Simulation summary

Nb on Mo's site beside an adatom of H in free-standing monolayer 2H-MoTe2 / HSE06 / most stable charge with Fermi level in mid gap: 0.00 e / only stable charge: 0.00 e
gas-phase dissociation HfCpBr2 → HfCpBr + Br / PBE0-D3(BJ)//ωB97X-D3(BJ) (remark: not checked against measurements; a ground state's spin is unsure) / bond dissociation energy at 0 K: 4.61 eV
gas-phase reaction Al(iPr-amd)Cl2 → Al(CH3)Cl2 + CH3CH(CH3)NCNCH(CH3)CH3, iPr-amd: N,N'-diisopropylacetamidinate / transition-state theory on PBE0-D3(BJ) with Lindemann falloff (remark: the same calculation in ωB97M-V missed its lab check on main-group rates; the saddle lies below the separated products; a bond opens before this saddle, over an unknown barrier) / log10 of an upper bound on the rate constant in s⁻¹ (300 °C, in 100 Pa of N2): -9.2
H_i in amorphous InGaZnO4 with a low mass density of 4.75 g/cm³, defect charge +1, hydroxyl bridging Zn and Ga via its O, with bonds of 1.91 and 1.95 Å respectively, H to next O 2.32 Å / r2SCAN (remark: a learned potential made the glass; this method's wavenumbers just missed their lab check) / harmonic O-H stretch wavenumber: 3643 cm-1 / O-H bond length: 0.972 Å / Bader charge of H: 0.61 e
clean Ru(0001), C atom (bonded to H, O and 2 C) of intact adsorbed iPrOH, θ = 0.99 nm⁻² / RPBE ΔSCF on r2SCAN+rVV10 geometries (remark: not checked against measurements) / core-level C 1s binding-energy shift (relative to C bonded to H, O and 2 C in gaseous iPrOH, after adding the adsorbate-free surface's work function): -1.07 eV
first transition state in the aqueous cleavage of the Si-C bond of Si(CH2SiH3)(OH)2-CH2SiH3 (a cluster model of SiC or SiCO) by OH⁻, 3 further explicit waters, etchant at 1 mol/L, associative path; at this point: Si-O forms / B3LYP-D4/C-PCM / Si-C distance (bond to the leaving group): 1.887 Å / magnitude of the imaginary frequency: 160 cm-1 / Si-O distance (forming bond): 2.227 Å / angle between the forming bond and the bond to the leaving group: 85 degrees
the gas-phase reaction Ti(MeCp)Br3 → Ti(MeCp)Br2 + Br / ωB97M(2)//PBE0-D3(BJ) / bond dissociation enthalpy at 298 K: 306.0 kJ/mol
WRh3 intermetallic (space group #194) / LAK (remark: not checked against measurements) / ballistic conductance per area (across the (0001) plane): 0.772 ×10¹⁵ S/m² / ballistic conductance per area (across the (10-10) plane): 0.609 ×10¹⁵ S/m² / ballistic conductance per area (across the (11-20) plane): 0.598 ×10¹⁵ S/m² / ballistic conductance per area (across the (10-11) plane): 0.768 ×10¹⁵ S/m² / ballistic conductance per area (mean over all planes): 0.711 ×10¹⁵ S/m²
beta-Si3N4 (space group P63/m), vacancy on N's site, 2c (on the threefold axis) N site, charge +1, no free-carrier scattering, 1e20 defects/cm³ / HSE06 (partly with r2SCAN force constants) + T-matrix and Boltzmann transport (remark: the same calculation in r2SCAN missed its lab check on dopants that give free carriers; the defect's scattering is probably a little low; this method makes the pure crystal's conductivity far too high; a lower structure may have been missed; this charge state may not be the stable one) / mean phonon-defect scattering rate (2 THz): 0.84 ns⁻¹ / mean phonon-defect scattering rate (3 THz): 7.6 ns⁻¹ / mean phonon-defect scattering rate (4 THz): 87 ns⁻¹ / mean phonon-defect scattering rate (6 THz): 130 ns⁻¹ / mean phonon-defect scattering rate (8 THz): 110 ns⁻¹ / mean phonon-defect scattering rate (12 THz): 110 ns⁻¹
P21/c HfO2 with 9.38% of the cations replaced by La and 9.38% by P, fully relaxed Hf26La3P3O64 supercell, one special quasi-random structure / r2SCAN+rVV10 / mean Bader charge of La: 2.15 e / mean Bader charge of Hf: 2.72 e / mean Bader charge of P: 3.87 e / mean Bader charge of O: -1.39 e
surface reaction CF3C(O)O_ads → CF3CO_ads + O_ads on single-crystal Rh(211) / harmonic transition-state theory on r2SCAN+rVV10//rev-vdW-DF2 (remark: the same calculation in rev-vdW-DF2 missed its lab check on barriers; the slab's lower magnetic state isn't used) / log10 of the forward rate constant in s⁻¹ (200 °C): 0.6 / log10 of the forward rate constant in s⁻¹ (300 °C): 2.6 / log10 of the forward rate constant in s⁻¹ (400 °C): 4.1 / log10 of the backward rate constant in s⁻¹ (300 °C, per site at unit coverages): 3.9
two-Si-backed N dangling-bond trap near the Si2N2O-on-Si(001) interface, 0.9 Å into the amorphous Si2N2O from interface 1, total charge 0, reaction: N-H → bare N + H in a nearby bond / HISS + transition-state theory with a kT/h prefactor (remark: one path at one site in one model; the atom ends bonded to another, not bare; the bonds that change differ from those named; not checked against measurements) / log10 of the zero-point-corrected reverse rate per second (at 125 °C): -15.2 / log10 of the zero-point-corrected reverse rate per second (at 400 °C): -3.5
zincblende Si0.5Ge0.5 (space group #216), H(i)–C(Si), an ordered alloy, charge 0, spin 1/2, about C3v symmetry, nucleus: Ge with 4 Si at 2.39 to 2.40 Å, 3.65 Å from the atom with the most spin, mean of 3 alike / PBEsol on HSE06 geometries (remark: the isotropic part lacks core polarization) / isotropic ⁷³Ge hyperfine coupling a: -14.9 MHz / axial ⁷³Ge hyperfine coupling b (A∥ = a + 2b): -1.45 MHz
180° wall with an (010) wall plane in the polar o-phase (Pca2_1) of HfO2, tetragonal motif preserved, 0.5 u.c. polar-layer shift, strains εaa = 0% and εbb = -1.5% transverse to the polarization / PBEsol (remark: not checked against measurements) / wall energy: 413.1 mJ/m² / barrier for the whole wall to move one step (with oxygen staying in its cation tetrahedron): 88.9 mJ/m² / change in polarization across the wall (with oxygen staying in its cation tetrahedron): 113.5 μC/cm²
subsurface interstitial H under the Al-terminated RuAl(100) surface, 1.4 H atoms/nm², most stable site up to 2.15 Å deep / rev-vdW-DF2 (remark: has an imaginary mode, so a lower structure may lie near) / largest displacement of a host atom: 0.25 Å / strain energy of the host lattice: 0.24 eV
an isolated pair of neutral Cl and Ar atoms, lowest electronic state found, relative to the separate atoms / scalar-relativistic PBE0 (remark: not checked against measurements) / interaction energy (0.15 Å apart): 10760.7 eV / interaction energy (0.2 Å apart): 6180.4 eV / interaction energy (0.25 Å apart): 3927.6 eV / interaction energy (0.3 Å apart): 2720.6 eV / interaction energy (0.35 Å apart): 1894.3 eV / interaction energy (0.4 Å apart): 1344.0 eV
model native oxide of W: a-WO3, 4.1 OH nm⁻², reaction O-[C5H13O2Si]* + Ru(EtCp)2 → O-Ru(EtCp)* + [C5H13O2Si]EtCp (Ru(EtCp)2 = bis(ethylcyclopentadienyl)ruthenium) at a full inhibitor layer of trimethoxy(propyl)silane (bound by Si(nPr)(OMe)3 + H* → SiC5H13O2* + CH4O; 2.0 per nm²), cell footprint 1.46 nm² / rev-vdW-DF2//r2SCAN+rVV10 (remark: not checked against measurements; a structure isn't fully relaxed; from a constrained structure, not a true saddle; one patch of a glass that a learned potential made) / transition-state energy (relative to the separated reactants): 5.14 eV / activation barrier (from the adsorbed state): 5.90 eV
the aqueous reaction SiF3(GeH3) + H2O → SiF3(OH) + GeH4, undissociated molecules at 1 mol/L in pure water, no explicit solvent / r2SCAN-D4/SMD//B3LYP-D4 (remark: checked against only a few measurements) / Gibbs energy of reaction at 25 °C: -103.5 kJ/mol
amorphous SiO2 surface at a coverage of 4.1 OH per nm², C atom (in a molecule with no bond to the surface; bonded to H and 2 C) of intact adsorbed acetylacetone (enol), θ = 0.69 nm⁻² / r2SCAN ΔSCF on r2SCAN+rVV10 geometries (remark: not checked against measurements; one small patch, and a learned potential made the glass; the surface is metastable, as it has a lower form) / core-level C 1s binding-energy shift (relative to C bonded to H and 2 C in gaseous Hacac): -0.08 eV / initial-state part of the C 1s shift (relative to C bonded to H and 2 C in gaseous Hacac): 0.63 eV / final-state (screening) part of the C 1s shift (relative to C bonded to H and 2 C in gaseous Hacac): -0.71 eV
amorphous Al2O3 with 7.2 OH per nm², WF6 adsorbed on a full inhibitor layer of acetic acid (bound by AcOH + OH* → C2H3O2* + H2O; 5.4 per nm²), 1.11 nm² cell / optB88-vdW//r2SCAN+rVV10 (remark: not checked against measurements; one patch of a glass that a learned potential made; the reference layer relaxed to a lower form; the slab has a lower form) / molecular adsorption energy (negative if bound): -0.45 eV
one Ru atom on free-standing graphene with a divacancy whose 4 rim atoms each carry one H / HSE06+rVV10 on r2SCAN+rVV10 geometries (remark: the same calculation in r2SCAN+rVV10 missed its lab check; a lower state that displaces an atom of the sheet isn't counted) / binding energy (at its deepest site, against the free atom, positive if bound): 2.89 eV / energy relative to an adatom on the pristine sheet (at its deepest site): -1.53 eV
clean TiSi2(001) with the C54 structure, HfCl4 adsorbed on a full inhibitor layer of butanal (bound by butanal → C4H7O* + H*; 3.8 per nm²), less one molecule per cell,, 1.57 nm² supercell, gas pressure 10 Pa / transition-state theory on r2SCAN+rVV10 (remark: not checked against measurements; the inhibitors move aside, over an unknown barrier; the slab has a lower form; with estimated vibrations) / log10 of the equilibrium fractional coverage by the intact molecule, ignoring reactions (250 °C): 0.0
rhombohedral Sb2Te3 (space group R-3m), interstitial O / r2SCAN+rVV10 / Bader charge of the O atom (defect charge 0): -1.21 e / Bader charge of the O atom (defect charge -2): -1.28 e
W (space group #229), hydrogen atoms inserted at random interstitial positions, 6.0 defects per 100 lattice sites, static lattice, directionally averaged / PBEsol + Kubo-Greenwood (remark: not checked against measurements; the extrapolation to zero broadening is over 20% unsure) / residual resistivity: 4.3 μΩ cm / residual resistivity per defect concentration: 0.72 μΩ cm per % of sites
ClF3 adsorbed on a free monolayer of MoS2, with one top S in 16 missing, coverage 0.72 per nm², intact / ωB97M-V//r2SCAN+rVV10 (remark: not checked against measurements; at best metastable, as a reacted form is lower in r2SCAN+rVV10) / adsorption energy (negative if bound): -0.21 eV
tantalum silicide (Ta2Si) (space group #140) / PBEsol + Boltzmann transport (remark: the same calculation in r2SCAN missed its lab check) / phonon-limited resistivity at 373 K (along a): 56.4 μΩ cm / phonon-limited resistivity at 373 K (along c): 35.6 μΩ cm / phonon-limited resistivity at 373 K (averaged over directions): 47.2 μΩ cm
gaseous Nb(NtBu)(OH)⁻, quartet, anion of: (tert-butylimido)(hydroxo)niobium / ωB97X-D3(BJ) (remark: a ground state's spin is unsure) / Nb-N distance: 1.820 Å / Nb-O distance: 2.008 Å / N-Nb-O angle: 148 degrees
the gas-phase dissociation nacnac⁺ (rearranged) → CH3NCCHC(CH3)NCH3⁺ + CH3, parent molecule: the neutral radical of the N,N'-dimethyl-2,4-pentanediiminato ligand / ωB97M-V//ωB97X-D3(BJ) (remark: not checked against measurements) / dissociation energy at 0 K: 4.60 eV
4H-SiC (space group P63mc), B on C's site next to interstitial C, 4H polytype, charge 0, spin 1/2, on the quasi-cubic site of C, about Cs symmetry, nucleus: Si with 4 C at 1.91 to 1.94 Å, 2.49 Å from the atom with the most spin / r2SCAN on HSE06 geometries (remark: this charge is never the stable one) / net spin on the atom (in its Voronoi cell): 0.033 electrons
adlayer of dmap on Ni-terminated δ-Ni2Si(100) (axes b < a < c), 1.57 nm² cell, dmap: 1-dimethylamino-2-propoxide / RPBE//rev-vdW-DF2 (remark: not checked against measurements; a forced packing, past saturation) / mean formation energy per adsorbate (3.8 per nm², against CH4(g), H2O(g), NH3(g) and H2(g)): 6.91 eV
adsorbed TiBr4 on the distorted bare c-TaN(100) surface, 0.65 intact molecules per nm² / rev-vdW-DF2 (remark: the same calculation in r2SCAN+rVV10 missed its lab check; the thin slab distorts; the surface is metastable, as it has a lower form) / adsorption energy (negative if bound): -4.67 eV
splitting of chemisorbed H2O into adsorbed OH and a hydrogen adatom on Al-terminated Al3Ti(110) / r2SCAN+rVV10//rev-vdW-DF2 (remark: the same calculation in rev-vdW-DF2 missed its lab check) / activation barrier from the adsorbed reactant: 0.62 eV / energy of the transition state relative to the gas-phase reactant: 0.02 eV